First-principles data

Formula & Symmetry & Case & Method & Remark & Result & experimental value \\
\hline
Ti(CO3)2 & P21/c & - & r2SCAN & - & highest LO frequency of the IR-active modes 1656 cm⁻¹ & - \\
Hg$_{2}$MgSe$_{2}$S & Cmc2$_{1}$ & - & r2SCAN+rVV10 & - & volume 26.7 Å3/atom & - \\
Ru2Sb3P & Pm & - & r2SCAN & - & one-dimensional r.m.s. amplitude of vibration of ruthenium atoms at 298 K 0.057 Å; one-dimensional r.m.s. amplitude of vibration of antimony atoms at 298 K 0.064 Å; one-dimensional r.m.s. amplitude of vibration of phosphorus atoms at 298 K 0.067 Å & - \\
YAl$_{3}$N$_{4}$ (yttrium aluminum nitride) & Cm & - & r2SCAN & signs depend on the cell's orientation & piezoelectric constant e$_{11}$ -0.63 C/m²; piezoelectric constant e$_{12}$ 0.30 C/m²; piezoelectric constant e$_{13}$ 0.15 C/m²; piezoelectric constant e$_{15}$ -1.02 C/m²; piezoelectric constant e$_{24}$ 0.67 C/m²; piezoelectric constant e$_{26}$ 0.15 C/m² & - \\
Pb$_{2}$Bi$_{2}$Se$_{5}$ (lead bismuth selenide) & P$\bar{3}$m1 & - & r2SCAN + spin-orbit coupling & The undoped crystal's own electrons and holes change the coefficient by 10 μV/K or more up to 10¹⁸ per cm³ at 300 K, up to 10¹⁹ at 600 K and up to 10²⁰ at 900 K, and the second set's often at heavier doping and lower temperature too. Those values hang on the gap, and on giving electrons and holes the same relaxation time. r2SCAN usually makes a gap too narrow. HSE06 gives these bands a gap of 0.30 eV & conductivity-to-relaxation-time ratio (undoped, a direction, 300 K) 0.029 ×10¹⁸ per Ω m s; conductivity-to-relaxation-time ratio (undoped, a direction, 600 K) 0.55 ×10¹⁸ per Ω m s; conductivity-to-relaxation-time ratio (undoped, a direction, 900 K) 2.0 ×10¹⁸ per Ω m s; intrinsic electrical conductivity in the c direction divided by the relaxation time at 300 K 0.0095 ×10¹⁸ per Ω m s; intrinsic electrical conductivity in the c direction divided by the relaxation time at 600 K 0.19 ×10¹⁸ per Ω m s; intrinsic electrical conductivity in the c direction divided by the relaxation time at 900 K 0.71 ×10¹⁸ per Ω m s & - \\
CdIn$_{2}$Se$_{4}$ (cadmium indium selenide) & I$\bar{4}$2m & - & r2SCAN+rVV10 & - & one-dimensional r.m.s. amplitude of vibration of cadmium atoms at 0 K 0.047 Å; one-dimensional r.m.s. amplitude of vibration of indium atoms at 0 K 0.042 Å; one-dimensional r.m.s. amplitude of vibration of selenium atoms at 0 K 0.046 Å & - \\
RhHf$_{2}$N$_{2}$ (rhodium hafnium nitride) & I4/mmm & - & PBEsol + spin-orbit coupling & - & energy below which phonons contribute half of the electrical resistivity at 77 K 14 meV & - \\
Nb2C & Pnma & at 300 K & r2SCAN & metallic, and in good metals electrons carry most of the heat; the lattice part leaves out scattering by electrons, so may be too high & κ$_{e}$ (Wiedemann–Franz, 300 K) 20 W/m-K; phononic part of the thermal conductivity 100 W/m-K; lattice contribution to thermal conductivity in the isotopically pure limit 100 W/m-K; lattice thermal conductivity κ$_{L}$ for 100 nm grains 37 W/m-K; lattice thermal diffusivity (D$_{lat}$) 45 mm²/s; ρc_v 2.32 MJ/(m³ K); anharmonic phonon linewidth as a percentage of phonon frequency (weighted by heat capacity) 0.086 & Nb2C (hcp, P63/mmc): thermal conductivity 17 W/(m K) (296 K) \\